First-principles data

When monoclinic LiAlF₄ (P2₁/c, No. 14) is calculated with r2SCAN+rVV10, the theoretical density is 3.20 g/cm³, the formation energy ΔEcp relative to the most competing phases is 6 meV/atom and the E_coh per atom is 5.15 eV per atom.

We ran HSE06 on orthorhombic HfSn₂O₆ (Pnnm, No. 58) and found that its calculated Eg is 3.7 eV.

We ran r²SCAN on the (100) surface of Cu2HgSiSe2S2 (C2) and found that its valence band maximum below the vacuum level is 5.0 eV.

We ran r²SCAN on orthorhombic Ni₂AlGe₃ (C222₁, No. 20) and found that its V/N is 14 Å^3/atom.

We ran r2SCAN+rVV10 on the (0001) surface of CsMg4P3 (R-3m) (against: water) and found that its E_vac − E_VBM (semilocal DFT) is 1.45 eV and its electron affinity (semilocal DFT) is -0.01 eV.

We ran r2SCAN+rVV10, with faces that a learned potential relaxed and DFT didn't on monoclinic RhGeTe₄ (C2/m, No. 12) and found that its formation energy of a 5 nm nanoparticle from MLIP-relaxed slabs (no DFT relaxation) is -0.130 eV per atom.

We ran r²SCAN on monoclinic Y₄ZrN₅ (C2/m, No. 12) and found that its V/N is 14 Å^3/atom.

We ran r²SCAN on the tetragonal Ir₂ZnAl (102) surface (P4/mmm, No. 123) and found that its work function φ is 5.0 eV.

We ran r²SCAN on the tetragonal Sc₂Zn₂In (111) surface (P4/mbm, No. 127) and found that its surface energy γ is 1.4 J m⁻².

When monoclinic Ba₇TiTa₈O₁₆N₈ (Pm, No. 6) is calculated with r²SCAN, the theoretical density is 8.31 g/cm³, the formation energy ΔEcp relative to the most competing phases is 138 meV/atom and the E_coh per atom is 6.69 eV per atom.

In experiments on CsCdF3 (Pm-3m), the bulk modulus is 63.31 GPa (perovskite (cubic), 298 K, adiabatic, ultrasonic pulse). When perovskite CsCdF₃ is calculated with r²SCAN, the compression modulus is 65 GPa.

When hexagonal HfWN₂ (P6̄m2, No. 187) is calculated with r²SCAN, the V/N is 11 Å^3/atom.

We ran r2SCAN+rVV10 on Cs6K3AlSb4 (P63/mmc) and found that its theoretical density is 3.99 g/cm³, its formation energy ΔEcp relative to the most competing phases is -18 meV/atom and its E_coh per atom is 2.23 eV per atom.

We ran r²SCAN on LaBN2 (P-1) and found that its theoretical density is 5.79 g/cm³, its formation energy ΔEcp relative to the most competing phases is -12 meV/atom and its E_coh per atom is 6.48 eV per atom.

We ran PBEsol on a neutral O vacancy in MgIrO4 (P21/c) (O-rich) and found that its ΔEf is 2.1 eV.

When BiAsO4 (I41/a) is calculated with HSE06, the HSE06 minimum same-k energy spacing from the lowest conduction band to the next near the conduction band minimum (up to 5 eV) is 0.67 eV.

When tetragonal PrSi₂ (I4₁/amd, No. 141) is calculated with r²SCAN, the average formation energy E_f for a vacancy set is 0.41 eV.

When monoclinic La₄NiSi₅O₁₈ (Pm, No. 6) is calculated with r²SCAN (remark: the magnetic order is undecided), the maximum local magnetic moment is 2.02 Bohr magnetons, the magnetization is 0.12 T and the magnetic energy difference ΔE = E_other − EFM (lowest-energy other order) is 0.0 meV per magnetic atom.

When orthorhombic Rb₃AuSn₄ (Pmmn, No. 59) is calculated with r²SCAN, the formation energy per atom is -0.4 eV per atom.

We ran rev-vdW-DF2 on monoclinic TiNb₂Te₆ (C2/m, No. 12) and found that its formation energy per atom is -0.5 eV per atom.

When hexagonal ErNiIn (P6̄2m, No. 189) is calculated with PBEsol, the formation energy per atom is -0.5 eV per atom.

When palladium replacing indium in tetragonal ZnIn₂SnP₄ (I4̄2m, No. 121) is calculated with the study of a defect (r2SCAN, along one configuration coordinate), the defect luminescence FWHM at 300 K is 0.23 eV and the defect electron-phonon coupling strength (Huang-Rhys S) is 6.2.

When the tetragonal Ag₄SiO₄ (111) surface (P4₂/n, No. 86) is calculated with r²SCAN, the surface energy γ is 0.6 J m⁻².

When NbMoN (P4/nmm) is calculated with r²SCAN, the compression modulus is 304 GPa.